DFT results

[PBEsol ΔSCF on r2SCAN+rVV10 geometries] α-cristobalite SiO2(101) with 4.9 Q³ silanols/nm², C atom (in C12H16HfN; bonded to H, 2 C and Hf; one of 8 alike) of the adsorbed product of the step O-Hf(MeCp)2(OMe)* + NH3 → O-Hf(MeCp)2(NH2)* + MeOH (earlier: Hf(MeCp)2Me(OMe) binds at O-H and loses Me as CH4), areal coverage of 0.61 per square nanometer (remark: not checked against measurements; the product may have lower forms): core-level C 1s binding-energy shift (relative to C bonded to H, 2 C and Hf in gaseous Hf(MeCp)2Me(OMe), 1.42, 1.42 and 2.50 Å from its heavy neighbours) = 0.34 eV